Crystal; Symmetry; Theory; Result
Pb3O4; #58; HSE06; calculated lowest direct bandgap 2.70 eV
Ba2YPaO6; Fm-3m; r²SCAN; "mass per unit volume 6.73 g/cm^3; formation energy ΔEcp relative to the most competing phases 33 meV atom⁻¹; cohesive energy Ec 6.77 eV/atom"
SnGeS2; #26; r2SCAN+rVV10; average volume per atom 23 Å3/atom
Ti5GeSb2; #140; PBEsol+DMFT at 600 K with a fixed double counting, paramagnetic; "gap in the paramagnetic DMFT spectral function 0.0 eV; m*/m_DFT from DMFT 1.2; γ per formula unit (DMFT) 21.3 mJ/(mol K²); maximum DMFT instantaneous local moment √⟨m_z²⟩ 1.68 μ_B; largest persistent on-site moment along one axis in the paramagnetic DMFT solution 0.2 μ_B"
K2MnO2; #72; PBE; calculated electronic band gap 0.6 eV
CsCoCl4; #2; HSE06; calculated electronic band gap 3.1 eV
L12 CoPd3; -; PBE; "mass per unit volume 10.88 g/cm^3; formation energy ΔEcp relative to the most competing phases 49 meV atom⁻¹; cohesive energy Ec 3.99 eV/atom; density of states at the Fermi level 1.61 per eV per atom"
NaV2O5; #12; r2SCAN+U; total magnetic moment per atom 0.0 μ_B/atom